compound, symmetry, case, method, remark, formation energy from the elements [eV atom⁻¹], observed
orthorhombic Ga10Pt2ScY, Pmmm, -, DFT (LDA), -, -0.59, -
Hf4TiCN4, R3m, -, DFT (r2SCAN), doubtful: it includes the strain energy of another functional's geometry, -1.83, -
cubic SnTe2O6, Pa-3, -, MACE-MPA-0 (machine-learned potential), -, -1.39, -
tetragonal ZrPbO3, P4mm, -, DFT (PBEsol), -, -2.56, -
Li3Ni2Ge3, Pn-3m, -, DFT (PBE), -, -0.33, -
Zr2N2ClBr, -, nanosheet, DFT (r2SCAN), doubtful: it includes the strain energy of another functional's geometry, -2.06, -
trigonal TiO2, P3_221, -, DFT (r2SCAN), -, -3.19, TiO2 (phase not stated): formation enthalpy -945.4 kJ/mol
hexagonal NbCuAg2O4, P-6m2, -, LAK, doubtful: it includes the strain energy of another functional's geometry, -1.27, -
tetragonal Al2Ga3InN6, P-4m2, -, DFT (PBE), -, -0.62, -
AgBF4, Cmcm, -, PET-MAD-S 1.6 (machine-learned potential), -, -2.52, -
cubic OsRb2Br6, Fm-3m, -, MACE-MPA-0 (machine-learned potential), -, -1.08, -
tetragonal ZrHfCd2O6, P4/mmm, -, SevenNet-l3i5 (machine-learned potential), -, -2.17, -